First-principles data

Crystal  Symmetry  Functional  Bulk elastic modulus [GPa]
Ta28HgTe4Se4  P-42m  r2SCAN+rVV10  46
CsZnCoTe3  C2221, No. 20  r2SCAN+rVV10  15
NiRu3Os6Cu6Zn2H2  P3m1, No. 156  r2SCAN  231
K3W3O10  Cmcm, No. 63  r2SCAN  108
ordered Ga0.25Al0.75P  P3m1, No. 156  r2SCAN  89
Cs3Y2I9  R-3c, No. 167  r2SCAN  10
ZnAlP3  Pnn2, No. 34  r2SCAN  75
TaPt3  Pm-3m  PBEsol  290
LuNi4Si  Cmmm  r2SCAN  178
CsCuMgTe2  I-4m2, No. 119  r2SCAN  24
Y2Te2Se  R-3m, No. 166  r2SCAN  20
ordered In0.2Ga0.7Al0.1As  P1, No. 1  r2SCAN+rVV10  72
Ta2S3  P21/m  r2SCAN  95
Ba3InAs3  Pnma  r2SCAN  33
RhTi3Se6  R-3, No. 148  r2SCAN  73
Ag2SiSe3  Cmc21, No. 36  r2SCAN+rVV10  47